Calculated properties

r2SCAN+rVV10 predicts that the removal of one surface atom as SiCl3(g) on H-terminated Si(111) (one H per top Si atom) with 3.5 HCl per nm² adsorbed (surface unit cell of 1.15 nm²) (remark: not checked against measurements; a rebuilt layer, which a real surface needn't reach; an upper bound) has an E<sub>removal</sub> (easiest site found, any ligands from the surface) of 3.03 eV.
HSE06//r2SCAN+rVV10 predicts that the removal of one surface atom as InCl3(g) on InP(110) + 5.4 Cl/nm² (adsorbed on the bare surface) (surface unit cell of 1.47 nm²) (remark: not checked against measurements; a rebuilt layer, which a real surface needn't reach; an upper bound) has an E<sub>removal</sub> (easiest site found, any ligands from the surface) of 2.44 eV.